Calculated properties

r2SCAN+rVV10 gives Ca-alloyed SrZrO₃ perovskite with 2 Ca on the Sr sublattice per 8 formula units (one quasi-random cell, stress-free, space group P21/m) (remark: not checked against measurements) an O contribution to the valence band maximum of 0.95, a normalised weight w_Zr at the conduction band edge of 0.85, a normalised weight w_O at the conduction band edge of 0.07 and a normalised weight w_Sr at the conduction band edge of 0.07. DFT-r2SCAN predicts that an O atom (bonded to 2 In and 1 Ga; 3.55 Å from the defect) at an O vacancy (charge +2; the missing O was bonded to 1 In, 1 Ga and 2 Zn; nearest metals Zn at 2.4 Å, In at 2.4 Å, Zn at 2.6 Å, Ga at 2.8 Å and Ga at 3.6 Å) in amorphous mixed oxide of indium, gallium and zinc in the atomic proportions 1:1:2 (remark: such values missed their lab check; a learned potential made the glass; includes a lasting rearrangement of the glass) has a ¹⁷O quadrupolar coupling constant C_Q of 5.11 MHz and an asymmetry parameter η of the electric field gradient tensor of 0.46.